Simulation summary

r²SCAN+SOC predicts that La2Pt3AgSi4 [P-4m2] has a DOS within ~0.4 eV of EF of 0.411 states/eV per atom.
PBEsol+DMFT predicts that a neutral vacancy on the cobalt sublattice (VCo) in tetragonal Zr2CoZn [P4/mmm] (32-atom cell) has a largest lasting magnetic moment of any d shell in the paramagnetic regime of 0.683 μ_B and a largest instantaneous d-shell moment m_inst of 1.563 μ_B.
BLYP predicts that the (001) surface of LaBiO4 [C2/c] (8.3 Å film) has a VBM depth below vacuum of 5.6 eV.
r²SCAN predicts that hexagonal Ni3C [P6322] has a cell parameter a of 4.541 Å, a c lattice constant of 4.279 Å, a crystal density of 8.174 g cm⁻³, an average nearest-neighbor distance of 1.872 Å and a smallest interatomic separation of 1.872 Å. Experiment gives Ni3C (R-3c) a density of 7.957 g/cm³ (298 K).
r²SCAN predicts that the (11-20) face of hexagonal RuCo2Ni [P-6m2] (6.4 Å film) has a surface formation energy of 2.4 J m-2.
r²SCAN gives tetragonal Hf4CN [I41md] a DOS within ~0.4 eV of EF of 0.429 states/eV per atom.
HSEsol gives orthorhombic Co3Si [Pmmn] a net spin moment of 1.2 Bohr magnetons per atom.
DD-RSH-CAM gives a neutral native chromium interstitial (Cr_i) in cubic K3CrH6 [Fm-3m] (40-atom cell) (remark: doubtful) a calculated maximum gap around the Fermi energy of 2.780 eV.
LDA predicts that the (100) face of tetragonal Mg5Ga4Al4 [I4/m] (7.7 Å film) (remark: doubtful: it includes the strain energy of another functional's geometry) has a surface formation energy of 1.0 J m-2.
r²SCAN+rVV10 predicts that the (110) surface of K2MnHgCl6 [P-1] (14.4 Å film) (remark: not the ground state) has a VBM depth below vacuum of 6.6 eV.
r²SCAN+D3(BJ)+SOC gives neutral hydrogen at an interstitial site (H_i) in tetragonal Nb2IrRh [P4/mmm] (32-atom cell, from the pure elements) (remark: doubtful: it includes the strain energy of another functional's geometry) a formation enthalpy of -0.1 eV.
LDA gives the (11-20) face of trigonal MgZn3Te4 [P3m1] (8.7 Å film) an electron affinity of 3.5 eV.
HSE06 predicts that an antimony atom occupying a tin lattice site (SbSn) (site 2 of 2) in orthorhombic SnGeO4 [Pmmm] (1 in 6) has a calculated maximum gap around the Fermi energy of 2.158 eV and a calculated HOMO-LUMO energy gap ΔEHL of 0.000 eV.
PBEsol predicts that tetragonal Nb3WRh4Ni8 [I4/mmm] has an incompressibility of 255 GPa.
LDA gives a 2D sheet of monoclinic ZrBrCl [P21/m] (1 layer) (remark: doubtful: it includes the strain energy of another functional's geometry) a ΔEf of -1.8 eV atom⁻¹.
r²SCAN predicts that the (010) face of monoclinic Ag2GeTe3 [Cc] (13.3 Å film) has an average nearest-neighbor distance of 2.634 Å, a film thickness t from the outermost nuclear positions of 12.00 Å and a smallest interatomic separation of 2.529 Å.
HISS predicts that a zinc atom occupying a copper lattice site (Zn_Cu) in hexagonal V4AuCuC2 [P-6m2] (1 in 4) has a DOS within ~0.4 eV of EF of 0.480 states/eV per atom.
MS-B86bl predicts that Cs2Lu2Bi2S [I4/mmm] has a DOS within ~0.4 eV of EF of 0.266 states/eV per atom.
HSE06 gives the (11-20) face of rhombohedral Y2TeS [R3m] (9.9 Å film) (remark: doubtful: it includes the strain energy of another functional's geometry) a surface formation energy of 1.0 J m-2.
r²SCAN gives a gold atom occupying a molybdenum lattice site (AuMo) (site 2 of 2) in hexagonal MoN [P63/mmc] (1 in 16) a DOS within ~0.4 eV of EF of 0.416 states/eV per atom.
MS0 predicts that a neutral native cobalt interstitial (Co_i) in rhombohedral HfCoNiSi3 [R3m] (24-atom cell, from the pure elements) (remark: doubtful: it includes the strain energy of another functional's geometry) has a formation enthalpy of -1.1 eV.
HSE06 predicts that a copper atom occupying a rhodium lattice site (CuRh) in cubic ZrRh3B [Pm-3m] (1 in 24) has a calculated HOMO-LUMO energy gap ΔEHL of 0.000 eV.
r²SCAN gives a manganese atom occupying a nickel lattice site (MnNi) (site 2 of 2) in tetragonal CoPt4Ni2Cu [P4mm] (25% Mn) a DOS within ~0.4 eV of EF of 0.827 states/eV per atom, a spin polarisation in the vicinity of the Fermi level of -39.90 %, a total spin magnetic moment of the cell of 12.87 μ_B and a highest spin magnetic moment among all atomic sites of 3.828 μ_B.
vdW-DF2 predicts that orthorhombic La2TiRh4Si3 [C222] has a DOS within ~0.4 eV of EF of 0.715 states/eV per atom.
PET-MAD-S 1.6 (machine-learned potential) gives a neutral vacancy on the rhenium sublattice (VRe) (4-fold site) in monoclinic Mo2Re2S5Te3 [Pm] (48-atom cell, from the pure elements) (remark: doubtful: it includes the strain energy of another functional's geometry) a formation enthalpy of 1.2 eV.
HSE06 predicts that the (100) face of tetragonal Ir3Pt [I4/mmm] (5.8 Å film) has a DOS within ~0.2 eV of EF of 0.962 states/eV per atom.
PBEsol+DMFT gives the (100) face of tetragonal SrCo2GeP [I4mm] (3.8 Å film) a largest lasting magnetic moment of any d shell in the paramagnetic regime of 0.320 μ_B, a largest instantaneous d-shell moment m_inst of 1.419 μ_B and a mass enhancement m*/m of 1.461.
PBEsol predicts that the (101) face of tetragonal Sr3Ga2O6 [I4/mmm] (7.6 Å film) has an electron affinity of 3.4 eV.
LAK gives a neutral Li-on-Ru antisite in LiSr2RuO6 [Fm-3m] (40-atom cell) a DOS within ~0.4 eV of EF of 0.638 states/eV per atom.
r²SCAN+D3(BJ)-ATM predicts that neutral copper at an interstitial site (Cu_i) in orthorhombic YSO [Cmce] (36-atom cell) has a calculated HOMO-LUMO energy gap ΔEHL of 0.000 eV.
rev-vdW-DF2 gives cubic VPd12 [Im-3] a DOS within ~0.4 eV of EF of 1.266 states/eV per atom.
r²SCAN+rVV10 gives an iron atom occupying a gallium lattice site (FeGa) in orthorhombic ScGa2AlN4 [Cmmm] (1 in 8) a calculated maximum gap around the Fermi energy of 0.543 eV and a calculated HOMO-LUMO energy gap ΔEHL of 0.543 eV.